Compound  Case  Functional  Remark  Al 2p3/2 relative binding energy (substrate line set to zero) [eV]  Initial-state contribution to the Al 2p3/2 core-level shift relative to the substrate peak [eV]  Al 2p3/2 XPS shift due to final-state effects, measured from the substrate's own peak [eV]
hydroxylated α-Al₂O₃(1-102) (4.1 terminal OH/nm², 4.1 bridging OH/nm²)  surface Al atom (bonded to 5 O, and to S of the adsorbate; 1.5 Å below the adsorbate-free surface's top heavy atom) beside reacted EtSH (split into C2H5S (on Al) and H (on O)), areal coverage of 0.82 per square nanometer  r2SCAN ΔSCF on r2SCAN+rVV10 geometries  its lab check passed, but had no case like this; other products may be lower  0.00  0.08  -0.08